DFT results

PBEsol predicts that polar o-ZrO2 with 6.25% of the cations replaced by Gd and 1.56% of the O sites left vacant as compensation ((111) film, 0% biaxial strain, one Zr30Gd2O63 SQS, lowest-barrier unconstrained switching path found, 32 f.u.) (remark: not checked against measurements) has a polarization reversal barrier of 16.8 meV per formula unit. PBEsol predicts that polar o-Hf0.5Zr0.5O2 with 6.25% of the cations replaced by La and 1.56% of the O sites left vacant as compensation (uniform cation-plane-crossing switching path through Pbcm (oxygen crosses), (111) film, ε_biax = -2%, one quasirandom Hf15Zr15La2O63 cell) (remark: not checked against measurements) has a polarization reversal barrier of 128.2 meV per formula unit, an energy of the switched state referenced to the as-built state, dopants staying on the same sites of 11.8 meV per formula unit and a half of the polarisation reversal 2P_s along the c-axis of 64.6 μC/cm2. LDA gives wurtzite AlN with 8.33% In on the cation sublattice ((0001) film, 0% biaxial strain, one Al44In4N48 SQS, lowest-barrier unconstrained switching path found, 48 f.u.) (remark: not checked against measurements) a polarization reversal barrier of 95.6 meV per formula unit. r2SCAN predicts that polar orthorhombic (Pca21) ZrO2 with Ce on 25% of the cation sites (stress-free, one quasi-random Zr24Ce8O64 cell, uniform polarization reversal through the tetragonal structure) (remark: not checked against measurements; the polar phase is strongly distorted) has a polarization reversal barrier of 4.3 meV per formula unit, an energy of the switched state referenced to the as-built state, dopants staying on the same sites of -3.7 meV per formula unit and a half of the polarisation reversal 2P_s along the c-axis of 35.1 μC/cm2. LDA predicts that Sn-alloyed polar Pca2₁ HfO2 with Sn on 3.12% of cation sites (zero stress, single Hf31SnO64 SQS cell, homogeneous polarization switching with polar and spacer layers interchanged) (remark: not checked against measurements) has a polarization reversal barrier of 122.6 meV per formula unit, an energy of the switched state referenced to the as-built state, dopants staying on the same sites of -0.1 meV per formula unit and a half of the polarisation reversal 2P_s along the c-axis of 56.2 μC/cm2. PBEsol predicts that wurtzite Al0.75Sc0.25N with 16.7% Y on the cation sublattice (zero external stress, single Al28Sc12Y8N48 SQS cell, lowest-lying free (unconstrained) switching path found, 48-f.u. cell) (remark: not checked against measurements) has a polarization reversal barrier of 42.1 meV per formula unit. PBEsol gives wurtzite Ga0.75Sc0.25N with 33.3% Al on the cation sublattice (zero external stress, single Ga20Al16Sc12N48 SQS cell, lowest-lying free (unconstrained) switching path found, 48-f.u. cell) (remark: not checked against measurements) a polarization reversal barrier of 80.7 meV per formula unit. r²SCAN+rVV10 predicts that polar orthorhombic HfO2 (space group Pca2_1) with 12.5% of the cations replaced by Sc and 6.25% of the anions replaced by F (zero stress, single Hf28Sc4O60F4 SQS cell, homogeneous polarization switching with polar and spacer layers interchanged) (remark: not checked against measurements; another path to the same state is lower) has a polarization reversal barrier of 114.1 meV per formula unit.